{"compound": "Al monomer at an A step (square microfacet) on Ir(111)", "method": "transition-state theory on RPBE with r2SCAN+rVV10's prefactor", "remark": "the same calculation in r2SCAN+rVV10 missed its lab check on barriers; the prefactor is assumed, and may be tenfold off", "frequency per pathway of exchange descent at the step edge at 25 °C [s⁻¹]": 7500, "frequency per pathway of exchange descent at the step edge at 100 °C [s⁻¹]": 440000, "frequency per pathway of exchange descent at the step edge at 250 °C [s⁻¹]": 4.5e+07, "frequency per pathway of exchange descent at the step edge at 400 °C [s⁻¹]": 5.9e+08}
{"compound": "isolated Ni adatom at a close-packed step edge of Au(100)", "method": "transition-state theory on RPBE with r2SCAN+rVV10's prefactor", "remark": "the same calculation in r2SCAN+rVV10 missed its lab check on barriers; the prefactor is assumed, and may be tenfold off; only a scale, as the barrier is under 3 kT", "frequency per pathway of exchange descent at the step edge at 250 °C [s⁻¹]": 3e+11, "frequency per pathway of exchange descent at the step edge at 400 °C [s⁻¹]": 5.5e+11}
{"compound": "a single Sb adatom at a close-packed step of Rh(100)", "method": "transition-state theory on r2SCAN+rVV10 with PBEsol's prefactor", "remark": "this method missed its lab check on barriers; the program warned about an electronic state; the slab's magnetism may be an artefact; the prefactor is assumed, and may be tenfold off", "frequency per pathway of exchange descent at the step edge at 25 °C [s⁻¹]": 1.8e-12, "frequency per pathway of exchange descent at the step edge at 100 °C [s⁻¹]": 1.3e-07, "frequency per pathway of exchange descent at the step edge at 250 °C [s⁻¹]": 0.046, "frequency per pathway of exchange descent at the step edge at 400 °C [s⁻¹]": 54}
{"compound": "a single Ti adatom at a B step (with a triangular microfacet) of Cu(111)", "method": "transition-state theory on PBEsol with r2SCAN+rVV10's prefactor", "remark": "the same calculation in r2SCAN+rVV10 missed its lab check on barriers; the prefactor is assumed, and may be tenfold off", "frequency per pathway of exchange descent at the step edge at 25 °C [s⁻¹]": 7.8e+10}
{"compound": "Zr monomer at an A step (square microfacet) on Ag(111)", "method": "transition-state theory on RPBE with r2SCAN+rVV10's prefactor", "remark": "the same calculation in r2SCAN+rVV10 missed its lab check on barriers; the adatom is metastable, as it's lower once it enters or rearranges the surface; functionals disagree on its spin; the prefactor is assumed, and may be tenfold off; only a scale, as the barrier is under 3 kT", "frequency per pathway of exchange descent at the step edge at 25 °C [s⁻¹]": 1.4e+12, "frequency per pathway of exchange descent at the step edge at 100 °C [s⁻¹]": 1.4e+12, "frequency per pathway of exchange descent at the step edge at 250 °C [s⁻¹]": 1.4e+12, "frequency per pathway of exchange descent at the step edge at 400 °C [s⁻¹]": 1.5e+12}